1. tetragonal Ru2PtNi (P4/mmm), -2.4% uniaxial strain along [100]: r²SCAN+rVV10 density of states within about 0.2 eV of the Fermi level 1.600 states/eV per atom, mean Fermi velocity 3.121 10⁵ m/s
2. Y2InPb5 (I4/mmm): r²SCAN+SOC density of states within about 0.2 eV of the Fermi level 0.517 states/eV per atom, shear modulus (Hill average) 13.88 GPa, Young's modulus (Hill average) 38.39 GPa, elastic constant C11 77.76 GPa, elastic constant C12 37.24 GPa, elastic constant C13 49.10 GPa